Calculated properties

Task: estimate the B3LYP-D4/C-PCM result for the intermediate in the aqueous cleavage of the Si-C bond of Si(CH2SiH3)(OH)2-CH2SiH3 (a cluster model of SiC or SiCO) by water (helped by H2PO4⁻) (3 further explicit waters, etchant at 1 mol/L, dissociative path; at this point: with the bond broken and nothing in its place).
Answer: Si–C(leaving group) distance 3.769 Å

Task: estimate the rev-vdW-DF2 result for the reaction OH* → H* + O* on Ru(10-11) (remark: not checked against measurements).
Answer: reaction energy relative to isolated adsorbed species, without coadsorbate interactions -0.59 eV

Task: estimate the r²SCAN+rVV10 result for one Ta atom on suspended single-layer 1T-SnS2 with a closest-spaced pair of V_S, one per face (at the site where it adsorbs) (remark: this method missed its lab check).
Answer: distance from the sheet's mid-plane 0.28 Å

Task: estimate the optB88-vdW//rev-vdW-DF2 result for the reaction CH3NH2* → CH3NH* + H* on Si-terminated ZrSi2(021) (axes c < a < b) (remark: not checked against measurements).
Answer: reaction energy relative to isolated adsorbed species, without coadsorbate interactions -1.09 eV